At the r²SCAN level, LiHg11Se6Te6 [P1] (far pair) shows a closest separation of the Li atom pair of 7.941 angstrom.
At the r²SCAN level, Cs4LiNi5S8 [Cm] (far pair) shows a closest separation of the Li atom pair of 8.401 angstrom.
According to r²SCAN, LiSn7Se8 [Fmmm] (close pair) has a closest separation of the Li atom pair of 4.160 angstrom.